Simulation summary

At the HSE06 ΔSCF on r2SCAN+rVV10 geometries level, a surface In atom (bonded to 3 P, and to Cl of the adsorbate; 0.3 Å below the adsorbate-free surface's top heavy atom) beside the adsorbed product of the step TiCl4 → TiCl3* + Cl* on bare InP(110) (coverage 0.68 per nm²) (remark: its lab check passed, but had no case like this; its calibration, in a metal, may not carry over; the product may have lower forms) shows an In 3d5/2 BE (vs. E_vac of the adsorbate-free surface, one-point calibration to experiment) of 449.27 eV.